SevenNet-l3i5 (machine-learned potential) predicts that Mg6Y4Si3Ge (space group No. 1) has an atomic volume of 22.2 Å3/atom. r2SCAN meta-GGA predicts that RhTi3 (space group No. 63) has an atomic volume of 15.6 Å3/atom.